Simulation summary

Compound & Symmetry & Case & Method & Remark & Charge-state transition level (0/−) referenced to the VBM [eV] & Charge-state transition level (0/−) under the CBM [eV] \\
\hline
WSeS & P-6m2 & Ho on W's site, site 1a at 0 0 0 & r²SCAN+rVV10 with HSE06 band edges & further charges may be stable; 4f levels left out & 0.09 & 1.09 \\